At the PBEsol level, CaAuGa6 (space group P4/mmm) (at 10 GPa) shows a mean density of states in a window of roughly ±0.2 eV centred on E<sub>F</sub> of 0.213 states/eV per atom.
According to PBEsol, Y4SeO2 (space group R-3m) (+1% biaxial strain in the (11-20) plane, other dimensions held) has a mean density of states in a window of roughly ±0.2 eV centred on E<sub>F</sub> of 0.541 states/eV per atom, an energy difference ΔE with respect to the unstrained lattice of 2.612 meV per atom and a mean in-plane stress σ<sub>∥</sub> (positive = tensile) of 2.184 GPa.
At the PBEsol level, PtAg<sub>3</sub> (space group Pm-3m) (external pressure of 4 GPa) (remark: doubtful: the k-mesh, or the interpolation on it, may be too coarse) shows a mean density of states in a window of roughly ±0.2 eV centred on E<sub>F</sub> of 0.300 states/eV per atom and a ⟨v<sub>F</sub>⟩ of 8.126 10⁵ m/s.
At the SOGGA level, Ba<sub>2</sub>Ag<sub>2</sub>Zn<sub>4</sub>GaPb (space group C2) shows a mean density of states in a window of roughly ±0.2 eV centred on E<sub>F</sub> of 0.471 states/eV per atom.
At the r2SCAN level, Sr<sub>2</sub>Mo<sub>2</sub>CP<sub>2</sub> (space group C2/m) (+2% biaxial strain parallel to (100)) shows a mean density of states in a window of roughly ±0.2 eV centred on E<sub>F</sub> of 0.678 states/eV per atom, an energy difference ΔE with respect to the unstrained lattice of 5.476 meV per atom and a mean in-plane stress σ<sub>∥</sub> (positive = tensile) of 2.155 GPa.
At the r2SCAN level, Ti2ZnGa3 (space group Cmmm) (-1% uniaxial strain along [100]) shows a mean density of states in a window of roughly ±0.2 eV centred on E<sub>F</sub> of 0.400 states/eV per atom, an energy difference ΔE with respect to the unstrained lattice of 0.866 meV per atom and a uniaxial tensile stress (negative in compression) of -1.804 GPa.
At the LDA level, Pt<sub>2</sub>Al (space group P6<sub>3</sub>/mmc) shows a mean density of states in a window of roughly ±0.2 eV centred on E<sub>F</sub> of 0.336 states/eV per atom.
At the LDA+U level, americium triiodide (AmI<sub>3</sub>) (space group P6<sub>3</sub>/m) (remark: doubtful) shows a mean density of states in a window of roughly ±0.2 eV centred on E<sub>F</sub> of 0.762 states/eV per atom and a degree of spin polarisation around E<sub>F</sub> of 44.79 %.
According to PBEsol, La<sub>4</sub>NiPt<sub>3</sub>Sn<sub>2</sub> (space group Cm) (-1% biaxial strain parallel to (010)) has a mean density of states in a window of roughly ±0.2 eV centred on E<sub>F</sub> of 0.692 states/eV per atom, an energy difference ΔE with respect to the unstrained lattice of 1.790 meV per atom and a mean in-plane stress σ<sub>∥</sub> (positive = tensile) of -1.133 GPa.
According to HSE06, ZrTiPd2 (space group P4/mmm) (-1% biaxial strain in the (001) plane) has a mean density of states in a window of roughly ±0.2 eV centred on E<sub>F</sub> of 0.606 states/eV per atom and a ⟨v<sub>F</sub>⟩ of 5.203 10⁵ m/s.
At the r2SCAN level, Ti<sub>3</sub>Ni (space group Pm-3n) shows a mean density of states in a window of roughly ±0.2 eV centred on E<sub>F</sub> of 1.276 states/eV per atom.
At the PBEsol level, silver (Ag) (space group Im-3m) shows a mean density of states in a window of roughly ±0.2 eV centred on E<sub>F</sub> of 0.280 states/eV per atom and a ⟨v<sub>F</sub>⟩ of 13.72 10⁵ m/s.